| Formula | Case | Functional | Remark | Result |
|---|---|---|---|---|
| Al(C2H5)3Br(ads) → Al(C2H5)2Br(ads) + C2H5(ads) on γ-TiAl(110) with Al termination | - | harmonic transition-state theory on rev-vdW-DF2 | this method missed its lab check on barriers; only an estimate, as no saddle converged; further bonds break past the saddle | log10 k_fwd (s⁻¹) at 200 °C 8.1; log10 k_fwd (s⁻¹) at 300 °C 8.9; log10 k_fwd (s⁻¹) at 400 °C 9.5; log10(k_rev/s⁻¹) at 300 °C, per site at unit coverages 5.1 |
| HI(a) → H(a) + I(a) dissociation step on the Si-terminated Mo3Si(110) facet | - | harmonic transition-state theory on optB88-vdW//rev-vdW-DF2 | the same calculation in rev-vdW-DF2 missed its lab check on barriers | log10 k_fwd (s⁻¹) at 200 °C 12.1; log10 k_fwd (s⁻¹) at 300 °C 12.2; log10 k_fwd (s⁻¹) at 400 °C 12.3; log10(k_rev/s⁻¹) at 300 °C, per site at unit coverages 4.7; log10 of the reactive sticking coefficient at 300 °C 0.0 |
| reaction Rh(cod)* → Rh* + cod* on Rh(111) | cod: 1,5-cyclooctadiene | harmonic transition-state theory on r²SCAN+rVV10//rev-vdW-DF2 | the same calculation in rev-vdW-DF2 missed its lab check on barriers; a much lower path may exist; DFT didn't follow the whole path; the slab's lower magnetic state isn't used | log10 k_fwd (s⁻¹) at 200 °C -1.0; log10 k_fwd (s⁻¹) at 300 °C 1.3; log10 k_fwd (s⁻¹) at 400 °C 2.9; log10(k_rev/s⁻¹) at 300 °C, per site at unit coverages 8.1 |
| the reaction CH3C(C)NC(CH3)NC(CH2)CH2* → CH3C(N)NC(CH2)CH2* + CH3CC* on Cu(111) | - | harmonic transition-state theory on RPBE//rev-vdW-DF2 | - | log10 k_fwd (s⁻¹) at 200 °C 2.6; log10 k_fwd (s⁻¹) at 300 °C 4.5; log10 k_fwd (s⁻¹) at 400 °C 5.9; log10(k_rev/s⁻¹) at 300 °C, per site at unit coverages 0.9 |
| reaction Ru(tmm)(CO)3* → Ru(CO)3* + tmm* on Ru(0001) precovered with 7.5 H per nm² | 1.59 nm² cell, tmm: trimethylenemethane | harmonic transition-state theory on rev-vdW-DF2 | this method missed its lab check on clean surfaces' barriers; an adsorbed state may be short-lived; DFT didn't follow the whole path; may be too fast, as any rise to the separated fragments isn't counted | log10 k_fwd (s⁻¹) at 200 °C 8.4; log10 k_fwd (s⁻¹) at 300 °C 9.1; log10 k_fwd (s⁻¹) at 400 °C 9.6 |
| breakup of surface-bound TaNCl2 into surface-bound TaCl2 and N fragments on (10-11)-oriented, N-terminated epsilon-phase TaN | - | harmonic transition-state theory on r²SCAN+rVV10//rev-vdW-DF2 | the same calculation in rev-vdW-DF2 missed its lab check on barriers; the saddle has no imaginary mode on a rigid slab | log10 k_fwd (s⁻¹) at 200 °C -5.9; log10 k_fwd (s⁻¹) at 300 °C -2.6; log10 k_fwd (s⁻¹) at 400 °C -0.3; log10(k_rev/s⁻¹) at 300 °C, per site at unit coverages 7.7 |
| the reaction acac* → CH3CCHC(CH3)O* + O* on Mo(110) | acac: acetylacetonate | harmonic transition-state theory on r²SCAN+rVV10//rev-vdW-DF2 | the same calculation in rev-vdW-DF2 missed its lab check on barriers | log10 k_fwd (s⁻¹) at 200 °C 10.5; log10 k_fwd (s⁻¹) at 300 °C 11.0; log10 k_fwd (s⁻¹) at 400 °C 11.3; log10(k_rev/s⁻¹) at 300 °C, per site at unit coverages -5.9 |
| ligand loss from Nb(N(CH3)2)4* to give Nb(N(CH3)2)3* and N(CH3)2* on silicon-terminated NbSi2(10-12) | - | harmonic transition-state theory on rev-vdW-DF2 | this method missed its lab check on barriers | log10 k_fwd (s⁻¹) at 200 °C 9.6; log10 k_fwd (s⁻¹) at 300 °C 10.2; log10 k_fwd (s⁻¹) at 400 °C 10.6; log10(k_rev/s⁻¹) at 300 °C, per site at unit coverages -8.6 |
| the reaction SiH2N(C(CH3)(NCH3))(CH3)* → SiHN(C(CH3)(NCH3))(CH3)* + H* on Sc/Si-terminated ScSi(010) (axes c < a < b) | - | harmonic transition-state theory on r²SCAN+rVV10//rev-vdW-DF2 | the same calculation in rev-vdW-DF2 missed its lab check on barriers; the program warned about an electronic state; no saddle, as the path falls straight to the products | log10 k_fwd (s⁻¹) at 200 °C 7.4; log10 k_fwd (s⁻¹) at 300 °C 8.3; log10 k_fwd (s⁻¹) at 400 °C 8.9; log10(k_rev/s⁻¹) at 300 °C, per site at unit coverages 5.9 |
| surface decomposition of CHCHCHCHCC* to CCHCHCHCC* + H* on the Si termination of tetragonal-phase WSi2(112) | - | harmonic transition-state theory on optB88-vdW//rev-vdW-DF2 | the same calculation in rev-vdW-DF2 missed its lab check on barriers; the surface itself rearranges | log10 k_fwd (s⁻¹) at 200 °C 0.1; log10 k_fwd (s⁻¹) at 300 °C 2.4; log10 k_fwd (s⁻¹) at 400 °C 4.0; log10(k_rev/s⁻¹) at 300 °C, per site at unit coverages 1.8 |
| reaction IrO(EtCp)* → IrO* + (EtCp)* on Ir(111) | - | harmonic transition-state theory on rev-vdW-DF2 | this method missed its lab check on barriers; a much lower path may exist; DFT didn't follow the whole path | log10 k_fwd (s⁻¹) at 200 °C 1.2; log10 k_fwd (s⁻¹) at 300 °C 3.1; log10 k_fwd (s⁻¹) at 400 °C 4.5; log10(k_rev/s⁻¹) at 300 °C, per site at unit coverages -2.3 |
| *SiCl2I2 → *SiClI2 + *Cl on NiSi2(111) (Si-terminated) | - | harmonic transition-state theory on RPBE//rev-vdW-DF2 | a lower path, on which other bonds change too, may exist; the reactant is unbound in this method, so this means little | log10 k_fwd (s⁻¹) at 200 °C 3.9; log10 k_fwd (s⁻¹) at 300 °C 5.6; log10 k_fwd (s⁻¹) at 400 °C 6.8 |
| *CH3C(O)CHC(C)O → *CH3C(O)CHCC + *O on CoSi2(111) (Si-terminated) | - | harmonic transition-state theory on rev-vdW-DF2 | this method missed its lab check on barriers; the surface itself rearranges | log10 k_fwd (s⁻¹) at 200 °C 4.6; log10 k_fwd (s⁻¹) at 300 °C 6.1; log10 k_fwd (s⁻¹) at 400 °C 7.1; log10(k_rev/s⁻¹) at 300 °C, per site at unit coverages 8.1 |
| reaction SiOCH(CH2N(CH3)2)(CH3)* → dmap* + Si* on Ni-terminated δ-Ni2Si(100) (axes b < a < c) | dmap: 1-dimethylamino-2-propoxide | harmonic transition-state theory on optB88-vdW//rev-vdW-DF2 | the same calculation in rev-vdW-DF2 missed its lab check on barriers; the saddle has no imaginary mode on a rigid slab | log10 k_fwd (s⁻¹) at 200 °C 2.4; log10 k_fwd (s⁻¹) at 300 °C 4.2; log10 k_fwd (s⁻¹) at 400 °C 5.5 |
| O2(ads) → 2 O(ads) on mixed-terminated (Co/Si) CoSi(100) | - | harmonic transition-state theory on RPBE//rev-vdW-DF2 | it probably has a faster way to split | log10 k_fwd (s⁻¹) at 200 °C 12.5; log10 k_fwd (s⁻¹) at 300 °C 12.6; log10 k_fwd (s⁻¹) at 400 °C 12.7; log10(k_rev/s⁻¹) at 300 °C, per site at unit coverages -14.3; log10 of the reactive sticking coefficient at 300 °C 0.0 |
| *CH2OH → *HCHO + *H on the Hf/N-terminated HfN(100) facet | - | harmonic transition-state theory on rev-vdW-DF2 | this method missed its lab check on barriers; the program warned about an electronic state | log10 k_fwd (s⁻¹) at 200 °C 6.7; log10 k_fwd (s⁻¹) at 300 °C 7.6; log10 k_fwd (s⁻¹) at 400 °C 8.3; log10(k_rev/s⁻¹) at 300 °C, per site at unit coverages -0.7 |
| SiHCl3* decomposition to SiCl3* + H* on the Si termination of C49-TiSi2(021) in the a < c < b cell setting | - | harmonic transition-state theory on r²SCAN+rVV10//rev-vdW-DF2 | the same calculation in rev-vdW-DF2 missed its lab check on barriers | log10 k_fwd (s⁻¹) at 200 °C 10.0; log10 k_fwd (s⁻¹) at 300 °C 10.3; log10 k_fwd (s⁻¹) at 400 °C 10.6; log10(k_rev/s⁻¹) at 300 °C, per site at unit coverages 1.6; log10 of the reactive sticking coefficient at 300 °C -2.9 |
| *Al(CH3O)Cl2 → *Al(CH3O)Cl + *Cl on Al3Ta(110) (Al-terminated) | - | harmonic transition-state theory on rev-vdW-DF2 | this method missed its lab check on barriers | log10 k_fwd (s⁻¹) at 200 °C 7.0; log10 k_fwd (s⁻¹) at 300 °C 8.0; log10 k_fwd (s⁻¹) at 400 °C 8.8; log10(k_rev/s⁻¹) at 300 °C, per site at unit coverages 12.7; log10 of the reactive sticking coefficient at 300 °C 0.0 |
| CH3CH2CH(ads) → CH3CH2C(ads) + H(ads) on TiSi(210) (Si termination, b < c < a setting) | - | harmonic transition-state theory on r²SCAN+rVV10//rev-vdW-DF2 | the same calculation in rev-vdW-DF2 missed its lab check on barriers | log10 k_fwd (s⁻¹) at 200 °C 3.9; log10 k_fwd (s⁻¹) at 300 °C 5.6; log10 k_fwd (s⁻¹) at 400 °C 6.8; log10(k_rev/s⁻¹) at 300 °C, per site at unit coverages 8.1 |
| scission of surface-bound Co(CH2CHCH2)(CO) into surface-bound Co(CH2CHCH2) and CO on the Al/Co termination of CoAl(110) | - | harmonic transition-state theory on RPBE//rev-vdW-DF2 | the program warned about an electronic state | log10 k_fwd (s⁻¹) at 200 °C 13.0; log10 k_fwd (s⁻¹) at 300 °C 13.1; log10 k_fwd (s⁻¹) at 400 °C 13.1; log10(k_rev/s⁻¹) at 300 °C, per site at unit coverages 2.1 |
| CH2NC* → CH2* + CN* on Si-terminated IrSi(011) (lattice parameters b < a < c) | - | harmonic transition-state theory on r²SCAN+rVV10//rev-vdW-DF2 | the same calculation in rev-vdW-DF2 missed its lab check on barriers | log10 k_fwd (s⁻¹) at 200 °C -0.2; log10 k_fwd (s⁻¹) at 300 °C 2.5; log10 k_fwd (s⁻¹) at 400 °C 4.3; log10(k_rev/s⁻¹) at 300 °C, per site at unit coverages 2.3 |
| scission of surface-bound Al(CH2CHCH2)(C2H5) into surface-bound Al(CH2CHCH2) and C2H5 on the Al/Rh termination of RhAl(110) | - | harmonic transition-state theory on rev-vdW-DF2 | this method missed its lab check on barriers; a bond is so stretched that an adsorbate may be little more than its pieces; the path may not begin at the reactant's pose | log10 k_fwd (s⁻¹) at 200 °C 3.8; log10 k_fwd (s⁻¹) at 300 °C 5.5; log10 k_fwd (s⁻¹) at 400 °C 6.7 |
| SiHCl2* dissociation to SiCl2* and H* on Mo/Si-terminated t-MoSi2(110) | - | harmonic transition-state theory on r²SCAN+rVV10//rev-vdW-DF2 | the same calculation in rev-vdW-DF2 missed its lab check on barriers | log10 k_fwd (s⁻¹) at 200 °C 11.5; log10 k_fwd (s⁻¹) at 300 °C 11.9; log10 k_fwd (s⁻¹) at 400 °C 12.2; log10(k_rev/s⁻¹) at 300 °C, per site at unit coverages 12.1 |
| reaction Al(CH3)3Cl* + TiCpCl2* → Ti(CH3)CpCl2* + Al(CH3)2Cl* on Al-terminated Al3Ti(110) | - | harmonic transition-state theory on optB88-vdW//rev-vdW-DF2 | the same calculation in rev-vdW-DF2 missed its lab check on barriers; only an estimate, as no saddle converged | common logarithm of the rate constant of the forward reaction in s⁻¹ per site, at 200 °C and unit coverages -0.6; common logarithm of the rate constant of the forward reaction in s⁻¹ per site, at 300 °C and unit coverages 2.0; common logarithm of the rate constant of the forward reaction in s⁻¹ per site, at 400 °C and unit coverages 3.8 |